1. HfTiO4 (C2), -2% biaxial strain in the (001) plane: PET-OMat-S (machine-learned potential) cell volume per atom 13 Å³/atom